First-principles data

Crystal  Space group  System  Method  Remark  Workfunction [eV]
Lu1 Te1 (101̄0)  #194  10.4-Å-thick slab  DFT-PBEsol  -  3.5
Mn2 Sn1 W1 (110)  #225  4.3-Å-thick slab  DFT-PBE  doubtful  4.4
Ta2NbN3  Imm2  (010) surface, 13.5 Å film  DFT-PBEsol  -  4.6
PtNi4Al5  P4/mmm  (110) surface, 4.1 Å film  DFT-PBEsol  -  4.9